Simulation summary

At the DFT (PBEsol) level, Sc2NbSiO7 [Cm] (remark: doubtful: a missing or small moment may come from starting with too little spin, or none) shows a calculated band gap Eg of 0.0 eV.